{"compound": "Ba3BiO", "space_group": "Pm-3m", "system": "(110) face", "method": "PBE", "electron work function [eV]": 2.36}
{"compound": "Li2Ac3Rh7", "space_group": "R-3m", "system": "(01-12) face", "method": "r2SCAN", "electron work function [eV]": 3.25}
{"compound": "Pt2BeB2", "space_group": "I4/mmm", "system": "(001) face", "method": "PBE", "electron work function [eV]": 5.59}
{"compound": "LiNb2CS2", "space_group": "P-3m1", "system": "(0001) face", "method": "r2SCAN", "electron work function [eV]": 2.00}
{"compound": "Rb4Bi5Te10", "space_group": "R-3m", "system": "(0001) face", "method": "r2SCAN", "electron work function [eV]": 5.94}
{"compound": "Na2Th4P5", "space_group": "P-3m1", "system": "(0001) surface", "method": "r²SCAN+rVV10", "electron work function [eV]": 1.73}
{"compound": "Pr2MgNi2", "space_group": "P4/mbm", "system": "(310) face, nonmagnetic calculation", "method": "r2SCAN", "electron work function [eV]": 3.16}
{"compound": "rock-salt mercury telluride", "space_group": "Fm-3m", "system": "(100) face", "method": "PBE", "electron work function [eV]": 4.84, "experiment": "HgTe (F-43m): work function 5.9 eV"}
{"compound": "Lu2Os", "space_group": "I4/mcm", "system": "(101) surface", "method": "PBE", "electron work function [eV]": 3.53}
{"compound": "BaIr2Ge2", "space_group": "I4/mmm", "system": "(001) surface", "method": "r²SCAN+rVV10", "electron work function [eV]": 1.55}
{"compound": "AgTi2TaS6", "space_group": "R-3", "system": "(11-20) face", "method": "r²SCAN+rVV10", "electron work function [eV]": 5.35}
{"compound": "Sr2PdAu", "space_group": "Fm-3m", "system": "(331) face", "method": "r2SCAN", "electron work function [eV]": 2.54}
{"compound": "Ca3Ni5In", "space_group": "Imma", "system": "(010) face, nonmagnetic calculation", "method": "r2SCAN", "electron work function [eV]": 3.72}
{"compound": "La2CuSi2", "space_group": "Cmcm", "system": "(010) face", "method": "r2SCAN", "electron work function [eV]": 2.25}
{"compound": "ScAu4", "space_group": "I4/m", "system": "(121) face", "method": "r²SCAN+rVV10", "electron work function [eV]": 4.74}
{"compound": "BaLaRh2Si2", "space_group": "Pmma", "system": "(011) face", "method": "r²SCAN+rVV10", "electron work function [eV]": 1.95}
{"compound": "C49 HfSi2", "space_group": "Cmcm", "system": "(021) surface", "method": "PBE", "electron work function [eV]": 4.72, "experiment": "HfSi2 (Cmcm): work function 4.51 eV (298 K)"}
{"compound": "Zr2HgH2", "space_group": "I4/mmm", "system": "(101) face", "method": "r²SCAN+rVV10", "electron work function [eV]": 4.05}
{"compound": "BiTh2N2", "space_group": "I4/mmm", "system": "(103) face", "method": "r²SCAN+rVV10", "electron work function [eV]": 3.29}
{"compound": "BaNiSi", "space_group": "Pnma", "system": "(101) surface, no spin", "method": "r2SCAN", "electron work function [eV]": 2.09}
{"compound": "B2 lanthanum monotelluride", "system": "(211) face", "method": "PBE", "electron work function [eV]": 2.81}
{"compound": "PaB2", "space_group": "P6/mmm", "system": "(11-20) surface", "method": "PBE", "electron work function [eV]": 3.27}
{"compound": "WAlB", "space_group": "Cmcm", "system": "(010) surface", "method": "r2SCAN", "electron work function [eV]": 3.36}
{"compound": "antiperovskite La3SnN", "system": "(110) face", "method": "r²SCAN+rVV10", "electron work function [eV]": 2.39}
{"compound": "Ho2RhSi3", "space_group": "P6_3/mmc", "system": "(10-11) face", "method": "r2SCAN", "electron work function [eV]": 3.86}
{"compound": "BaSn2", "space_group": "P-3m1", "system": "(0001) face", "method": "PBE", "electron work function [eV]": 1.72}
{"compound": "LiBa2ScSi2", "space_group": "P-4m2", "system": "(001) surface", "method": "r²SCAN+rVV10", "electron work function [eV]": 1.95}
{"compound": "Zr11Te8", "space_group": "C2/m", "system": "(101) face", "method": "r²SCAN+rVV10", "electron work function [eV]": 3.85}
{"compound": "SrTh3Au2", "space_group": "P4/mmm", "system": "(110) face", "method": "r2SCAN", "electron work function [eV]": 3.24}
{"compound": "B19 MoPt", "system": "(011) face", "method": "PBE", "electron work function [eV]": 4.81}
{"compound": "PtGe2", "space_group": "Pnnm", "system": "(011) surface", "method": "r2SCAN", "electron work function [eV]": 4.71}
{"compound": "Ti2Ta", "space_group": "I4/mmm", "system": "(100) face", "method": "PBE", "electron work function [eV]": 3.53}